Computed values

[PBE+D3(BJ)] WMoS2Se2 (P3m1, No. 156), (0001)-plane biaxial strain: +2.4%: a = 3.291 Å, lattice parameter c = 12.34 Å, crystal density = 7.198 g/cm^3, mean distance to the closest neighbouring atom = 2.465 Å, d_min(S–first shell) = 2.424 Å, d_max from S to its first coordination shell = 2.430 Å